Cs2RbMnO4 (Imm2), (100) facet, 12.5 Å thick layer by r2SCAN → CBM depth below vacuum 1.44 eV
Hf2SSe3, Te substituting for Se (site 1 of 3) in a sheet, 1 in 18 by r2SCAN → CBM depth below vacuum 4.97 eV
LaAl3O6 (C2/c), (001) facet, 10.9 Å thick layer by r2SCAN → CBM depth below vacuum 1.94 eV
SrAuAs (P6_3/mmc), (11-20) facet, 4.5 Å thick layer by HSE06 → CBM depth below vacuum 2.75 eV
In4Se3S (P2/m), free-standing 2D crystal, 1-layer-thick film by rVV10 (remark: doubtful) → CBM depth below vacuum 4.85 eV
SrCeN2 (R-3m), (11-20) surface, 10.8 Å film by r2SCAN → CBM depth below vacuum 1.33 eV
InSiTe3, sheet by sX-LDA → CBM depth below vacuum 4.54 eV
GaAl2PAs2 (Immm), (100) facet, 3.6 Å thick layer by LDA → CBM depth below vacuum 4.87 eV
Ta3TeI7 (P6_3mc), free-standing 2D crystal, 1-layer-thick film by optB88-vdW (remark: doubtful) → CBM depth below vacuum 4.62 eV
stibnite Sb2S3, free-standing 2D crystal, number of layers: 2 by rev-vdW-DF2 → CBM depth below vacuum 4.40 eV
CsRbTlSb (Imm2), (100) facet, 4.6 Å thick layer by HSE06 → CBM depth below vacuum 1.11 eV
AuCoF6 (P-1), free-standing 2D crystal, 1-layer-thick film by PBEsol → CBM depth below vacuum 7.28 eV
Hf3Ti2Se10, free-standing 2D crystal by HSE06 → CBM depth below vacuum 5.10 eV
KIn2ClBr2 (I4/mmm), (110) facet, 6.4 Å thick layer by HSE06 → CBM depth below vacuum 1.78 eV
Mg2HgZnS4 (I-42m), (100) facet, 11.3 Å thick layer by r2SCAN → CBM depth below vacuum 3.86 eV
Bi5SbS4Te5 (Cm), free-standing 2D crystal, number of layers: 2 by SG4 → CBM depth below vacuum 4.64 eV